Formula  Symmetry  Case  Theory  Remark  Result
paraelectric hexagonal YMnO$_{3}$  -  (10$\bar{1}$0) plane strained biaxially by +1%  DFT (PBE)  doubtful: the cells may differ in a second way, such as a distortion that only some of them made, so their differences needn't come from the stated change  mean nearest-neighbour distance 1.990 angstrom; longest center-to-vertex distance in the Mn coordination polyhedron 2.314 angstrom
CdIn  Pmmn  -4.5% biaxial strain in the (001) plane, other dimensions held  DFT (PBEsol)  -  mean nearest-neighbour distance 3.037 angstrom; minimum first-shell distance around In 3.072 angstrom; longest center-to-vertex distance in the In coordination polyhedron 3.350 angstrom
MoTe2  -  sheet  DFT (PBEsol)  -  mean nearest-neighbour distance 2.701 angstrom; vertical height h between the lowest and highest atoms 3.605 angstrom; a 3.483 angstrom; average distance from the Te site to its 3 nearest neighbors 2.701 angstrom
WAs2  C2/m  +3% uniaxial strain along [100], other dimensions held  DFT (PBE)  -  mean nearest-neighbour distance 2.608 angstrom; minimum first-shell distance around As 2.547 angstrom; longest center-to-vertex distance in the As coordination polyhedron 3.029 angstrom
ordered BiSbSe$_{1.5}$Te$_{1.5}$  R3m  uniaxial ε_[1$\bar{1}$00] = +2%, ε$_{⊥}$ = 0  PBE+D3(BJ)  -  mean nearest-neighbour distance 2.989 angstrom; minimum first-shell distance around Sb 2.987 angstrom; longest center-to-vertex distance in the Sb coordination polyhedron 3.044 angstrom
CoPtAl$_{2}$  Pmc2$_{1}$  same cell size and shape as CoNiAl$_{2}$  DFT (PBEsol)  -  mean nearest-neighbour distance 2.374 angstrom; average distance from the Pt site to its 11 nearest neighbors 2.583 angstrom
PTeAsSe2  -  sheet, +6% uniaxial strain in its plane, at right angles to a shortest lattice vector, other dimensions held  DFT (PBE)  -  mean nearest-neighbour distance 2.497 angstrom; vertical height h between the lowest and highest atoms 5.435 angstrom; minimum first-shell distance around Te 2.622 angstrom; longest center-to-vertex distance in the Te coordination polyhedron 2.806 angstrom
ordered Ba$_{0.5}$Sr$_{0.5}$Hf$_{0.5}$Zr$_{0.5}$O$_{3}$  Pmmm  same cell size and shape as BaCaHfZrO$_{6}$  DFT (PBEsol)  -  mean nearest-neighbour distance 2.227 angstrom; average distance from the Sr site to its 12 nearest neighbors 2.906 angstrom
ordered Sn$_{0.25}$Si$_{0.75}$  P3m1  sheared by +3% between the [11$\bar{2}$0] and [0001] axes  r2SCAN meta-GGA  -  mean nearest-neighbour distance 2.432 angstrom; minimum first-shell distance around Sn 2.513 angstrom; longest center-to-vertex distance in the Sn coordination polyhedron 2.712 angstrom
PtNi$_{5}$Ge$_{2}$Si$_{4}$  Pm  +3% biaxial strain parallel to (010), zero out-of-plane strain  DFT (PBEsol)  -  mean nearest-neighbour distance 2.395 angstrom; minimum first-shell distance around Si 2.336 angstrom; longest center-to-vertex distance in the Si coordination polyhedron 2.842 angstrom
TiSiO$_{4}$  Cmmm  +2% biaxial strain parallel to (001), zero out-of-plane strain  DFT (PBE)  -  mean nearest-neighbour distance 1.861 angstrom; minimum first-shell distance around O 1.825 angstrom; longest center-to-vertex distance in the O coordination polyhedron 2.075 angstrom
VSe2  -  sheet, -1.5% uniaxial strain along a shortest lattice vector  DFT (PBE)  -  mean nearest-neighbour distance 2.489 angstrom; vertical height h between the lowest and highest atoms 3.174 angstrom; minimum first-shell distance around V 2.489 angstrom; longest center-to-vertex distance in the V coordination polyhedron 2.501 angstrom; transverse in-plane strain ε$_{trans}$ 0.265 %